{"formula": "indium gallium zinc oxide", "sg": "P2/m", "case": "complex of an O vacancy and a Sn-for-Ga substitution, cation-ordered phase, lowest-total-energy configuration at each defect charge", "xc": "hybrid DFT (HSE06)", "remark": "not checked against measurements", "relaxation volume (charge +1, Fermi level at the valence band top) [Å³]": 4.7, "relaxation volume (charge +1, Fermi level at the conduction band bottom) [Å³]": 8.4, "slope of the formation energy with tensile biaxial strain in the (001) plane (charge +1, Fermi level at the valence band top) [meV/%]": 115, "slope of the formation energy with tensile strain under uniaxial stress along [100] (charge +1, Fermi level at the valence band top) [meV/%]": 34}